DFT results

Compound  Space group  Theory  Remark  Result
Ba2MgAu4Ge3  P-4m2  r²SCAN  -  atomic volume 23.1 Å³/atom
Sr$_{2}$CrZrO$_{6}$  I4/m, #87  HSE  -  calculated E$_{g}$^dir 1.95 eV
CsNi$_{2}$F$_{6}$  Fd$\bar{3}$m, #227  r²SCAN+U  -  modulus of rigidity 33.6 GPa; Young's modulus 86.7 GPa; Poisson's ratio ν 0.29; theoretical density 4.62 g/cm^3; B 69.1 GPa; universal anisotropic index 0.00
MgV$_{2}$O$_{4}$  P1, #1  r²SCAN+U  -  nearest-neighbour bond length d(V–O) 1.90 Å; nearest-neighbour bond length d(Mg–O) 1.94 Å
FeCo$_{6}$Pt  C2/m, #12  r²SCAN  -  d ln μ/d ln V of the magnetic moment μ 0.47; B 200 GPa
Cs$_{4}$UGe$_{8}$O$_{20}$  P2$_{1}$/c, #14  r²SCAN+U  -  fully spin-polarised energy range at the top of the valence band 2.38 eV; energy of the other spin channel's band edge above the conduction band minimum 0.02 eV
EuSbO$_{4}$  P2$_{1}$/c, #14  r²SCAN  -  enthalpy of formation -2.33 eV/atom
Sc$_{5}$Co$_{4}$Ru  P4/mmm, #123  r²SCAN  metallic, and in good metals electrons carry most of the heat  bulk-to-shear modulus ratio 1.61; longitudinal speed of sound 5.73 km s⁻¹; transverse speed of sound 3.34 km s⁻¹; average sound velocity 3.70 km s⁻¹; Debye temperature θ$_{D}$ 440 K; minimum phonon thermal conductivity 1.1 W/m-K
Y2RuO6  P21/c  HSE  -  calculated energy band gap 1.25 eV
CaCoGa$_{5}$  P4/mmm, #123  r²SCAN  -  Bader partial charge averaged over Ca sites 1.23 e; Bader partial charge averaged over Co sites -0.57 e; Bader partial charge averaged over Ga sites -0.13 e
EuPb$_{3}$  Pm$\bar{3}$m, #221  r²SCAN  -  CIELAB lightness L* 91; a* coordinate in CIELAB color space 1; b* 3; chroma in the CIE L*a*b* colour space 3
Mg$_{30}$ZnFeO$_{32}$  P4/mmm, #123  r²SCAN+U  -  mean Mg Bader volume 4.5 Å³; mean Zn Bader volume 8.5 Å³; mean Fe Bader volume 8.9 Å³; mean O Bader volume 14.0 Å³
Hf$_{15}$SiO$_{32}$  P1, #1  r²SCAN  -  elastic modulus c$_{11}$ 351 GPa; elastic modulus c$_{12}$ 160 GPa; elastic modulus c$_{13}$ 137 GPa; elastic modulus c$_{22}$ 266 GPa; elastic modulus c$_{23}$ 111 GPa; elastic modulus c$_{33}$ 375 GPa
Y$_{3}$Sc$_{2}$Al$_{3}$  Immm, #71  r²SCAN  -  small-sphere absorption in water over the 400–700 nm range 14 μm²/μm³; small-sphere absorption in water over the 700–1350 nm range 4.2 μm²/μm³
BaRh$_{5}$Si$_{3}$  Cmcm, #63  r²SCAN  -  maximum ρλ over the transport axes 24.5 ×10⁻¹⁶ Ω m²
CuAs$_{2}$O$_{6}$  C2/m, #12  r²SCAN+U  -  enthalpy of formation -1.27 eV/atom
MnPd$_{3}$Al$_{4}$  P4/mmm, #123  r²SCAN  -  maximum ρλ over the transport axes 19.8 ×10⁻¹⁶ Ω m²
ScRh2Zn  P4/mmm  r²SCAN  -  electric field gradient V$_{zz}$ at Sc 0.18 ×10²¹ V/m²; η$_{Q}$(Sc) 0.00; size of the Sc NMR quadrupolar coupling C$_{Q}$ 0.961 MHz; max. NQR freq. (Sc) 0.206 MHz; electric field gradient V$_{zz}$ at Rh -8.06 ×10²¹ V/m²; η$_{Q}$(Rh) 0.50
FeRh$_{2}$Pt$_{5}$  Fmmm, #69  r²SCAN  -  Bader partial charge averaged over Fe sites 0.97 e; Bader partial charge averaged over Rh sites 0.17 e; Bader partial charge averaged over Pt sites -0.26 e
VCo$_{3}$Ni$_{4}$  I4/mmm, #139  r²SCAN  -  free-carrier plasma energy without interband screening 4.05 eV; minimum Drude plasma frequency over polarization directions 3.14 eV; lowest-energy plasmon 12.01 eV; −ε′/ε″ (633 nm) 0.23; solar absorptance α$_{s}$ (opaque) 32 %; light transmittance τ$_{v}$ of a 10 nm layer 10 %
ScFeBC  P4/nmm  r²SCAN  -  occupied C 2p band centre relative to E$_{F}$ -3.17 eV
BaSrGe$_{3}$  Cmmm, #65  r²SCAN  -  Ba 5d partial density of states at the Fermi level per eV per Ba atom 0.19; Sr 4d partial density of states at the Fermi level per eV per Sr atom 0.091; Ge 4s partial density of states at the Fermi level per eV per Ge atom 0.028; Ge 4p partial density of states at the Fermi level per eV per Ge atom 0.24
Zr$_{5}$NiSn$_{3}$  P6$_{3}$/mcm, #193  r²SCAN  -  Zr 4d partial density of states at the Fermi level per eV per Zr atom 1.24; Ni 3d partial density of states at the Fermi level per eV per Ni atom 0.77; Sn 5s partial density of states at the Fermi level per eV per Sn atom 0.015; Sn 5p partial density of states at the Fermi level per eV per Sn atom 0.16
Ga2Al2Sn  I4/mmm  r²SCAN  -  spectral width of the hyperbolic regime 0.00 eV; interband ε$_{2}$ averaged over 800–2500 nm 80